gas-phase reaction Ta(NtBu)(NMe2)3 + NH3 → Ta(NtBu)(NH2)(NMe2)2 + HNMe2 by transition-state theory on ωB97M(2)//PBE0-D3(BJ) (remark: not checked against measurements; the barrier from the reactants' complex may be much higher) => log10 of the rate per molecule in s⁻¹ under 100 Pa of the co-reactant (200 °C) -1.2, log10 of the rate per molecule in s⁻¹ under 100 Pa of the co-reactant (300 °C) -0.6, log10 of the rate per molecule in s⁻¹ under 100 Pa of the co-reactant (400 °C) -0.1
O at the Ir(111)/bilayer graphene coincidence interface, one solute atom per 0.83 nm², matched at 13:16 surface cells, rotated by 13.9°, graphene strained by -0.5% and -0.5% by RPBE+D4 (remark: the same calculation in r2SCAN missed its lab check; an idealized interface, with no sites tried inside the graphene) => Rice-Wang change in the work of separation per solute atom (negative if embrittling) (solute on the graphene fracture surface) 2.69 eV
amorphous Si3N4 with 4.3 NH2 and 4.3 NH per nm², etch step (*N)3Si(NH2) + HF(g) + NH3(g) → (*N)3SiF + NH3(g) + NH3(g) (HF replacing NH2, with NH3 as the proton's relay), at the Si that starts bonded to N at 1.72, N at 1.75, N at 1.77 and N at 1.77 Å, whose 1.72 Å bond breaks, 1.16 nm² cell by rev-vdW-DF2//r2SCAN+rVV10 (remark: not checked against measurements; its edge-sharing tetrahedra may be unusually reactive; one patch of a glass that a learned potential made; one site of one small amorphous model; the surface is metastable, as it has a lower form) => reaction energy (from the separated reactants to the separated products) -0.98 eV, reaction energy (from the separated reactants to the adsorbed products, before desorption) -1.60 eV, desorption energy of both gaseous products 0.62 eV
a-SiO$_{2}$ with a surface OH coverage of 4.1 per nm², reaction [C4H10O2Si]H* + MoO2Cl2 → [C4H10O2Si]MoO2Cl* + HCl at a full inhibitor layer of butyltrihydroxysilane (bound by Si(nBu)(OH)3 + H* → SiC4H11O2* + H2O; 2.8 per nm²), less one molecule per cell,, 1.45 nm² cell by rev-vdW-DF2//r2SCAN+rVV10 (remark: not checked against measurements; one patch of a glass that a learned potential made; the separated products may be too high; the slab has a lower form) => reaction energy (from the separated reactants to the separated products) -0.13 eV
bare Ru(0001) surface, reaction HfCp(NMe2)3 → C11H22HfN3* + H* (by C-H scission; HfCp(NMe2)3 = (cyclopentadienyl)tris(dimethylamido)hafnium), 1.01 nm² cell by rev-vdW-DF2//r2SCAN+rVV10 (remark: r2SCAN+rVV10 missed its lab check on barriers; crowded by its periodic images) => activation barrier (from the adsorbed state) 0.38 eV, transition-state energy (relative to the separated reactants) -2.33 eV
reaction MoCp(CO)2(NO)(g) → Mo(s) + 3/2 C2H2(g) + HCN(g) + 3 CO(g) + 1/2 H2(g) by CCSD(T) with measured sublimation enthalpies => reaction enthalpy at 298 K 3.63 eV
gaseous HfF3(CO), name: carbonyltrifluorohafnium by ωB97M-V//ωB97X-D3(BJ) (remark: not checked against measurements) => adiabatic electron affinity 1.46 eV
electron-impact ion-pair formation from gas-phase GeFI$_{2}$ giving GeFI⁺ and I⁻ by PBE0-D3(BJ)//ωB97X-D3(BJ) (remark: not checked against measurements) => thermochemical threshold energy at 0 K 7.42 eV
an isolated pair of neutral Ti and Lu atoms, lowest electronic state found, relative to the separate atoms by scalar-relativistic ωB97M-V (remark: not checked against measurements) => interaction energy (1.3 Å apart) 33.17 eV, interaction energy (1.4 Å apart) 21.15 eV, interaction energy (1.5 Å apart) 13.31 eV, interaction energy (1.6 Å apart) 8.229 eV, interaction energy (1.8 Å apart) 3.165 eV, interaction energy (2 Å apart) 1.214 eV
α-PbO2-type TiO2 with 1 Pb for Ti and 1 O vacancy in 16 formula units, lowest arrangement found, stress-free by r2SCAN+rVV10 (remark: this method missed its lab check; the rutile cell is partly reconstructed; the rutile cell can't hold a distortion that may lower it; the α-PbO2-type cell is partly reconstructed; these methods wrongly put other TiO2 phases below rutile; the α-PbO2-type cell's phonons weren't tested) => energy relative to the rutile phase -59.8 meV per formula unit
B4 ZnO, substitutional Sn impurity at the Zn site complexed with a Zn monovacancy, charge +1, spin 1/2, about C1 symmetry, nucleus: Zn with 4 O at 1.93 to 2.00 Å, 2.0 Å from the atom with the most spin by r2SCAN on HSE06 geometries => quadrupole coupling eQVzz/h of ⁶⁷Zn 14.4 MHz, net spin on the atom (in its Voronoi cell) 0.011 electrons
hydroxylated ($\bar{1}$11) surface of monoclinic HfO$_{2}$ with 2.3 terminal and 2.3 bridging OH groups per nm², C atom (in C12H27HfO3; bonded to O and 3 C; one of 3 alike) of the adsorbed product of the step O-H* + Hf(OtBu)4 → O-Hf(OtBu)3* + tBuOH, coverage 0.76 per nm² by r2SCAN ΔSCF on r2SCAN+rVV10 geometries (remark: its lab check passed, but had no case like this; the product may have lower forms) => core-level C 1s binding energy (from the vacuum level of the adsorbate-free surface, calibrated to one measured line) 291.84 eV
zinc-blende InAs, substitutional Ca impurity at the In site, charge -1 by r²SCAN => distance from Ca to As (the 4 nearest As) 2.80 Å
cubic PtAl$_{2}$ (Fm$\bar{3}$m, #225), fluorite-type structure, in tension along [111], other stresses relaxed by r²SCAN (remark: past the first instability in r2SCAN) => distance between the Pt-Al neighbours that the load stretches most (at 32.5% tensile strain) 3.262 Å, distance between the Pt-Al neighbours that the load stretches most (at 35% tensile strain) 3.348 Å, distance between the Pt-Al neighbours that the load stretches most (at 37.5% tensile strain) 3.434 Å
tetragonal (P42/nmc) HfO2 with uncompensated vacancies on 1.56% of the O sites, stress-free, Hf32O63 cell by HSE06 on r2SCAN+rVV10 geometries (remark: not checked against measurements) => computed band gap (counting any defect levels) 2.62 eV
non-crystalline In–Ga–Zn oxide with [In]:[Ga]:[Zn] = 5:1:6, O atom (bonded to 2 In and 2 Zn; 3.40 Å from the defect) at interstitial H (charge +1; as a hydroxyl; nearest metals Zn at 2.5 Å, In at 2.5 Å, Ga at 2.6 Å, Zn at 2.7 Å and Zn at 3.0 Å) by HSE06 on r2SCAN geometries (remark: such values missed their lab check; a learned potential made the glass; includes a lasting rearrangement of the glass) => quadrupole coupling C_Q of ¹⁷O -1.62 MHz